Computed values

crystal, system, theory, remark, result
gas-phase oxygen transfer Mo(EtCp)2 + N2O → MoO(EtCp)2 + N2, -, PBE0-D3(BJ)//ωB97X-D3(BJ), the same calculation in ωB97M-V missed its lab check on activation energies; a far lower saddle may exist, ΔH‡(298 K) relative to separated reactants on the triplet surface 1.3 kJ mol⁻¹
gas-phase reaction W(OH)2F4 + H2O → W(OH)3F3 + HF, -, PBE0-D3(BJ)//ωB97X-D3(BJ), the same calculation in ωB97M-V missed its lab check on activation energies, 298 K activation enthalpy for the singlet channel measured from the separated-reactant asymptote 49.8 kJ mol⁻¹
gas-phase ligand exchange Cu(P(CH3)3)(acac) + BH3 → CuH(P(CH3)3) + BH2OC(CH3)(CHC(CH3)(O)), acac: acetylacetonate, PBE0-D3(BJ)//ωB97X-D3(BJ), not checked against measurements, 298 K activation enthalpy for the singlet channel measured from the separated-reactant asymptote 12.4 kJ mol⁻¹
gas-phase protolysis Pt(CH3)CpI2 + HI → PtCpI3 + CH4, -, r2SCAN-D4//ωB97X-D3(BJ), the same calculation in ωB97M-V missed its lab check on activation energies, 298 K activation enthalpy for the singlet channel measured from the separated-reactant asymptote 124.3 kJ mol⁻¹
gas-phase reaction SiHI2OCH3 + CH3OH → SiI2(OCH3)2 + H2, -, ωB97M-V//ωB97X-D3(BJ), this method missed its lab check on activation energies, 298 K activation enthalpy for the singlet channel measured from the separated-reactant asymptote 106.7 kJ mol⁻¹
gas-phase reaction SiCl2(OCH3)2 + CH3OH → SiCl(OCH3)3 + HCl, -, ωB97M-V//ωB97X-D3(BJ), "this method missed its lab check on activation energies; part of the path wasn't followed, so the barrier may be higher", 298 K activation enthalpy for the singlet channel measured from the separated-reactant asymptote 55.6 kJ mol⁻¹
gas-phase reaction Sn(CH3)4 + PH3 → Sn(CH3)3(PH2) + CH4, -, CCSD(T)//ωB97X-D3(BJ), "the same calculation in ωB97M-V missed its lab check on activation energies; its basis overbinds saddles with such heavy atoms, so the barrier is probably too low", 298 K activation enthalpy for the singlet channel measured from the separated-reactant asymptote 231.9 kJ mol⁻¹
gas-phase reaction Hf(MeCp)2(CH3)2 + Si(O)(OSiH3)2 → Hf(OSi(OSiH3)2(cyclo[C(CH3)CHCHCHCH]))(MeCp)(CH3)2, "second reactant: a molecular model of a silanone, which is an Si=O; surface modeled: silica", ωB97M-V//ωB97X-D3(BJ), not checked against measurements; a lower saddle may exist, 298 K activation enthalpy for the singlet channel measured from the separated-reactant asymptote 11.5 kJ mol⁻¹
gas-phase ligand exchange Ti(CH3)2Cp2 + AlCl3 → Ti(CH3)Cp2Cl + Al(CH3)Cl2, -, ωB97M-V//ωB97X-D3(BJ), not checked against measurements; the saddle lies below the separated products, 298 K activation enthalpy for the singlet channel measured from the separated-reactant asymptote -60.5 kJ mol⁻¹
homogeneous gas-phase CuI + SiCl3 reaction producing a free copper atom plus SiCl3I, -, r2SCAN-D4//ωB97X-D3(BJ), the same calculation in ωB97M-V missed its lab check on activation energies; the saddle lies below the separated products, enthalpy of the doublet transition state relative to the separated reactants at 298 K -51.2 kJ mol⁻¹
gas-phase reaction Ti(CH3)Cl3 + HCOOH → Ti(HCOO)Cl3 + CH4, -, r2SCAN-D4//ωB97X-D3(BJ), the same calculation in ωB97M-V missed its lab check on activation energies, 298 K activation enthalpy for the singlet channel measured from the separated-reactant asymptote 1.3 kJ mol⁻¹
gas-phase oxidative addition Rh(MeCp) + CH3CH2I → Rh(C2H5)(MeCp)I, -, PW6B95-D3(BJ)//ωB97X-D3(BJ), the same calculation in ωB97M-V missed its lab check on activation energies; backside and radical paths weren't searched, ΔH‡(298 K) relative to separated reactants on the triplet surface -59.4 kJ mol⁻¹
gas-phase formation of Hf(SiCl3)F3 and HF from HfF4 and SiHCl3 by silylation, -, CCSD(T)//ωB97X-D3(BJ), "not checked against measurements; the saddle lies below the separated products; its basis overbinds saddles with such heavy atoms, so the barrier is probably too low", 298 K activation enthalpy for the singlet channel measured from the separated-reactant asymptote 201.7 kJ mol⁻¹
gas-phase oxygen transfer Ir(acac)(cod) + N2O → IrO(acac)(cod) + N2, "acac: acetylacetonate, cod: 1,5-cyclooctadiene", PBE0-D3(BJ)//ωB97X-D3(BJ), the same calculation in ωB97M-V missed its lab check on activation energies; spin-contaminated; strong spin-orbit coupling is left out; a far lower saddle may exist, 298 K activation enthalpy for the singlet channel measured from the separated-reactant asymptote 156.5 kJ mol⁻¹
the gas-phase protolysis Ga(CH3)2Cl + HCl → Ga(CH3)Cl2 + CH4, -, PW6B95-D3(BJ)//ωB97X-D3(BJ), the same calculation in ωB97M-V missed its lab check on activation energies, 298 K activation enthalpy for the singlet channel measured from the separated-reactant asymptote 37.0 kJ mol⁻¹
gas-phase protolysis Sc(MeCp)3 + N2H4 → Sc(NH2NH)(MeCp)2 + MeCpH, MeCpH: 1-methylcyclopentadiene, ωB97M-V//ωB97X-D3(BJ), this method missed its lab check on activation energies, 298 K activation enthalpy for the singlet channel measured from the separated-reactant asymptote 21.2 kJ mol⁻¹
gas-phase addition W((CH3)3CN)2(N(CH3)2)2 + CH3OH → W((CH3)3CNH)((CH3)3CN)(N(CH3)2)2(CH3O), -, r2SCAN-D4//ωB97X-D3(BJ), not checked against measurements, 298 K activation enthalpy for the singlet channel measured from the separated-reactant asymptote 15.0 kJ mol⁻¹
exchange reaction GeH2Cl2(g) + BH3(g) → GeH3Cl(g) + BH2Cl(g), -, PW6B95-D3(BJ)//ωB97X-D3(BJ), not checked against measurements, 298 K activation enthalpy for the singlet channel measured from the separated-reactant asymptote 22.1 kJ mol⁻¹
gas-phase reaction B(CH3)3 + CH3CH2OH → B(CH3)2(OCH2CH3) + CH4, -, PBE0-D3(BJ)//ωB97X-D3(BJ), the same calculation in ωB97M-V missed its lab check on activation energies, 298 K activation enthalpy for the singlet channel measured from the separated-reactant asymptote 67.7 kJ mol⁻¹
gas-phase Ni(dmap)2 + CH3 ⟶ Ni(CH3N(CH3)CHCH(CH3)O)(dmap) + CH4, dmap: 1-dimethylamino-2-propoxide, PBE0-D3(BJ)//ωB97X-D3(BJ), the same calculation in ωB97M-V missed its lab check on activation energies, enthalpy of the doublet transition state relative to the separated reactants at 298 K 28.5 kJ mol⁻¹